At the RS-DDH level, SiH4 [No. 217] shows a computed smallest valence-to-conduction band gap at the same k-point of 10.57 eV.

According to DFT-HSE06, LiGaMn2O6 (lithium gallium manganese oxide) [No. 146] (spins alternating (0001) planes) has a computed smallest valence-to-conduction band gap at the same k-point of 2.970 eV and a largest local spin magnetic moment μ_spin of 2.908 μB.